According to HISS, HfMnAu4 (C2/m) (+3% shear strain between [010] and [100]) has an average DOS within approximately ±0.2 eV of the Fermi level of 0.255 states/eV per atom, a spin polarization near the Fermi level of 14.33 %, a largest on-site spin moment of 4.609 Bohr magnetons, a strain energy per atom of 3.972 meV per atom and a shearing stress of 2.380 GPa.
At the GAM level, KAg3TiSe4 (P-43m) shows a formation energy from the elements of -0.5 eV atom⁻¹.
At the optB88-vdW level, Au2Te2Se (C2/m) shows a bulk elastic modulus of 74 GPa.
According to GLLB-SC, Hf2ZrN4 (C2/m) has an electron band mass of 0.62 mₑ.
According to PET-OMAD-S (machine-learned potential), Sc2Se3 (R-3) has a V/N of 24 A^3/atom.
According to r2SCAN, GaAlNP (P3m1) has an a-axis length of 3.514 Å, a c-axis length of 5.800 Å, a crystal density of 3.794 g/cc, an average nearest-neighbor distance of 2.033 Å, a smallest first-neighbour distance of phosphorus of 2.262 Å and a longest P–neighbour distance in the first coordination sphere of 2.336 Å.
At the r2SCAN level, Pd6In3Ti2Ga (Cmmm) shows a formation energy from the elements of -0.6 eV atom⁻¹.
At the evGW0@r2SCAN level, BSe (R-3m) ((0001) in-plane biaxial strain of +1.6%) shows a calculated energy band gap of 2.8 eV.
According to r2SCAN, Sc2TeS (P63/mmc) (-1.2% biaxial strain in the (0001) plane) has an intrinsic resistivity at 300 K of 33 micro-ohm cm.
According to GW (G₀W₀@PBE), In2IClBr4 (P1) has a calculated energy band gap of 3.8 eV.
According to PBEsol, CuTa2Sb3 (P-4m2) (in the CuZr2Sb3 lattice) has a lowest zone-center optical phonon frequency (negative if imaginary) of 74.63 cm^-1.
At the r2SCAN+SOC level, LaV2Si2C (P4/mmm) shows an average DOS within approximately ±0.2 eV of the Fermi level of 0.581 states/eV per atom.
According to AM05, Ga2TaNbO8 (P2) has a calculated energy band gap of 3.2 eV.
At the WC level, CaLa2Ga3 (P4/mmm) (+2.4% uniaxial strain along [001]) shows a calculated energy band gap of 0.0 eV.
At the PBEsol level, CaZn3SeTe3 (R3m) (remark: doubtful) shows a mean clamped-ion dielectric constant of 7.511 and a static refractive index n(0) averaged over directions of 2.741.
According to HSE06, Sr2Au2Zn3Si3 (C2) has an average DOS within approximately ±0.4 eV of the Fermi level of 0.297 states/eV per atom and a highest Γ-point phonon frequency of the simulation cell of 267.5 cm^-1.